DFT results

compound	symmetry	system	method	remark	transition level above the valence band top at a hydrostatic volume change of -1.5% (+1/0) [eV]	transition level above the valence band top at a hydrostatic volume change of +1.5% (+1/0) [eV]	transition level above the valence band top at -2% biaxial strain in the (001) plane in the most favourable orientation (+1/0) [eV]	transition level above the valence band top at -1% strain under uniaxial stress along [110] in the most favourable orientation (+1/0) [eV]	transition level above the valence band top at +1% strain under uniaxial stress along [110] in the most favourable orientation (+1/0) [eV]
boron nitride (BN)	F-43m, No. 216	complex of a silicon-on-boron substitution and a magnesium-on-boron substitution (SiB–MgB), in its lowest form at each charge	HSE06 hybrid DFT	not checked against measurements	0.117	0.110	0.038	0.086	0.058